Calculated properties

When Eu2ScSbO6 (space group Fm-3m) is calculated with DFT-r2SCAN, the nearest neighbours (Sb–O) is 1.97 Å, the nearest neighbours (Sc–O) is 2.06 Å and the nearest neighbours (Eu–O) is 2.85 Å.
When Rh2IrGa8 (space group C2/m) is calculated with DFT-r2SCAN, the nearest neighbours (Ir–Ga) is 2.48 Å, the nearest neighbours (Ga–Ga) is 2.54 Å and the nearest neighbours (Rh–Ga) is 2.60 Å.
We ran DFT-r2SCAN on Mn₃Si (space group I4/mmm) and found that its nearest neighbours (Mn–Mn) is 2.55 Å and its nearest neighbours (Mn–Si) is 2.55 Å.
When Ba₂MgPt₂ (space group Immm) is calculated with DFT-r2SCAN, the nearest neighbours (Mg–Pt) is 2.71 Å and the nearest neighbours (Ba–Pt) is 3.35 Å.
We ran r²SCAN+U+rVV10 on NiHI₃ (space group P1̄) and found that its nearest neighbours (H–I) is 1.67 Å and its nearest neighbours (Ni–I) is 2.73 Å.
When ordered SrMg₁.₅Zn₀.₅ (space group R3̄m) is calculated with DFT-r2SCAN, the nearest neighbours (Mg–Mg) is 3.13 Å, the nearest neighbours (Mg–Zn) is 3.13 Å and the nearest neighbours (Sr–Mg) is 3.65 Å.
We ran DFT-r2SCAN on Ti₅Ru₆Ga (space group Immm) and found that its nearest neighbours (Ti–Ru) is 2.60 Å and its nearest neighbours (Ru–Ga) is 2.66 Å.
When Na₄ScPu₃Se₈ (space group R3̄m) is calculated with r²SCAN+rVV10, the nearest neighbours (Sc–Se) is 2.77 Å, the nearest neighbours (Pu–Se) is 2.90 Å and the nearest neighbours (Na–Se) is 2.98 Å.
When BaCuH3 (space group Cmc21) is calculated with DFT-r2SCAN, the nearest neighbours (Cu–H) is 1.62 Å and the nearest neighbours (Ba–H) is 2.70 Å.
We ran DFT-r2SCAN on Sc₃N₂S (space group P6₃/mmc) and found that its nearest neighbours (Sc–N) is 2.21 Å and its nearest neighbours (Sc–S) is 2.61 Å.
We ran DFT-r2SCAN on Rh2In2Sn (space group P-3m1) and found that its nearest neighbours (Rh–Sn) is 2.69 Å and its nearest neighbours (Rh–In) is 2.76 Å.
We ran DFT-r2SCAN on NiAsSe (space group P2₁/c) and found that its nearest neighbours (Ni–As) is 2.38 Å and its nearest neighbours (Ni–Se) is 2.41 Å.